At the CHGNet 0.3.0 (machine-learned potential) level, CdZnTe2 (space group P3m1, #156) (-0.75% equibiaxial strain in (0001)) shows a lowest zone-center optical phonon frequency (negative if imaginary) of 22.19 cm-1.
According to rigid-ion Morse (force field), TiGeSi2O8 (space group Immm, #71) has a lowest zone-center optical phonon frequency (negative if imaginary) of 121.4 cm-1.
According to PET-OMAD-S (machine-learned potential), BaAlSi (space group P-6m2) (-0.5% biaxial strain in the (0001) plane) has a lowest zone-center optical phonon frequency (negative if imaginary) of 96.76 cm-1.
At the PBE+D3(BJ) level, AlBNSb (space group P-6m2, #187) (same cell size and shape as AlBNAs) (remark: doubtful) shows a lowest zone-center optical phonon frequency (negative if imaginary) of -366.8 cm-1.
At the DFT-LDA level, hcp In shows a lowest zone-center optical phonon frequency (negative if imaginary) of 18.95 cm-1.
According to DFT-LDA, TiSiO4 (space group Cmmm, #65) (+3% equibiaxial strain in (001)) (remark: doubtful) has a lowest zone-center optical phonon frequency (negative if imaginary) of -67.59 cm-1.
At the DFT (PBEsol) level, SnGeO4 (space group P2/c, #13) (-1.2% equibiaxial strain in (100)) shows a lowest zone-center optical phonon frequency (negative if imaginary) of 149.7 cm-1, a one-third of the trace of the high-frequency dielectric tensor of 4.682 and a mean long-wavelength refractive index of 2.164.
At the PET-OMat-S (machine-learned potential) level, CuCoAl2 (space group Fm-3m) shows a lowest zone-center optical phonon frequency (negative if imaginary) of 151.2 cm-1.
At the MACE-MPA-0 (machine-learned potential) level, Sn2Ge2TeO (space group P4mm, #99) shows a lowest zone-center optical phonon frequency (negative if imaginary) of -270.7 cm-1.
According to PET-OMAD-S (machine-learned potential), LiCuSb (space group P63mc, #186) has a lowest zone-center optical phonon frequency (negative if imaginary) of 64.78 cm-1.
According to MACE-MPA-0 (machine-learned potential), RuPdNi2Ge4 (space group Pm) has a lowest zone-center optical phonon frequency (negative if imaginary) of 87.35 cm-1.
According to DFT-LDA, Zn2HgS2Se (space group Cm) has a lowest zone-center optical phonon frequency (negative if imaginary) of 40.74 cm-1.
According to r2SCAN meta-GGA, K2PbAs2 (space group Ibam, #72) (same cell size and shape as K2GeAs2) has a lowest zone-center optical phonon frequency (negative if imaginary) of 55.09 cm-1.
According to r2SCAN meta-GGA, SnSi2 (space group I-4m2, #119) has a lowest zone-center optical phonon frequency (negative if imaginary) of 70.39 cm-1.
According to DFT (PBEsol), ScBi2FeO6 (space group R3, #146) (ε_[0001] = -0.75%, uniaxial) (remark: not the ground state) has a lowest zone-center optical phonon frequency (negative if imaginary) of 83.97 cm-1.
At the DFT (PBE) level, Li2AuGa (space group F-43m, #216) shows a lowest zone-center optical phonon frequency (negative if imaginary) of 122.4 cm-1.
According to SevenNet-l3i5 (machine-learned potential), CaHf2O5 (space group Cmcm, #63) has a lowest zone-center optical phonon frequency (negative if imaginary) of 65.20 cm-1.
At the PET-OMat-S (machine-learned potential) level, Cs2LiBiBr6 (space group P4/mmm, #123) shows a lowest zone-center optical phonon frequency (negative if imaginary) of -83.94 cm-1.
According to SevenNet-0+D3(BJ) (machine-learned potential), Al4TeSeS2 (space group P3m1) has a lowest zone-center optical phonon frequency (negative if imaginary) of 22.96 cm-1.
According to DFT (PBE), In2CN (space group R-3m, #166) has a lowest zone-center optical phonon frequency (negative if imaginary) of 108.2 cm-1.
At the SevenNet-l3i5+D3(BJ) (machine-learned potential) level, RbH8InN4 (space group P4/n, #85) shows a lowest zone-center optical phonon frequency (negative if imaginary) of 36.06 cm-1.
According to PET-MAD-S 1.6 (machine-learned potential), OsRuAs4 (space group P2/m, #10) (+1.5% [001] uniaxial strain, lateral dimensions fixed) has a lowest zone-center optical phonon frequency (negative if imaginary) of 131.8 cm-1.
According to PET-OMat-S (machine-learned potential), Cr4GeS8 (space group F-43m, #216) has a lowest zone-center optical phonon frequency (negative if imaginary) of 140.2 cm-1.
According to DFT (PBE), NaCuSe (space group P4/nmm) (+2.4% biaxial strain in the (110) plane) has a lowest zone-center optical phonon frequency (negative if imaginary) of 38.83 cm-1.
At the SevenNet-l3i5 (machine-learned potential) level, Ce2ScLuO6 (space group P3m1, #156) shows a lowest zone-center optical phonon frequency (negative if imaginary) of 54.54 cm-1.
According to PET-OMAD-S (machine-learned potential), Zr2WMoN4 (space group Cm, #8) has a lowest zone-center optical phonon frequency (negative if imaginary) of 141.3 cm-1.
At the SevenNet-0 (machine-learned potential) level, TaNbP2 (space group P-3m1) shows a lowest zone-center optical phonon frequency (negative if imaginary) of 53.19 cm-1.
At the PBE+D3(BJ) level, TiMoS4 (space group P-6m2, #187) shows a lowest zone-center optical phonon frequency (negative if imaginary) of 32.17 cm-1.
According to DFT (PBE), MgHgSeTe (space group R3m, #160) has a lowest zone-center optical phonon frequency (negative if imaginary) of 33.13 cm-1.
At the rigid-ion Morse (force field) level, SnSi3O8 (space group C2, #5) shows a lowest zone-center optical phonon frequency (negative if imaginary) of 87.49 cm-1.
At the DFT (PBEsol) level, Sr2N (space group R-3m, #166) (ε_[0001] = +0.8%, uniaxial) shows a lowest zone-center optical phonon frequency (negative if imaginary) of 100.5 cm-1.
According to DFT (PBE), Mg5HgSe2Te4 (space group P3m1, #156) has a lowest zone-center optical phonon frequency (negative if imaginary) of 18.68 cm-1.